Simulation summary

I transfer from adsorbed SiFI2 to the Ni/Si-terminated NiSi(010) surface (unit cell with b < a < c) to give SiFI* and I* by rev-vdW-DF2 => r(Si···I) of the scissile bond in the transition structure 2.77 angstrom, ν‡ (magnitude of the imaginary frequency, fixed slab) 20 cm^-1, q_Bader(ads) at the TS -0.10 e, change in forward activation energy on including zero-point energy 0.00 eV
MoSi2(10-11) surface reaction SiI3* → SiI2* + I* (hexagonal crystal structure, Si-terminated slab) by rev-vdW-DF2 (remark: the surface itself rearranges; further bonds break past the saddle) => r(Si···I) of the scissile bond in the transition structure 2.94 angstrom, ν‡ (magnitude of the imaginary frequency, fixed slab) 63 cm^-1, q_Bader(ads) at the TS -0.43 e, change in forward activation energy on including zero-point energy -0.01 eV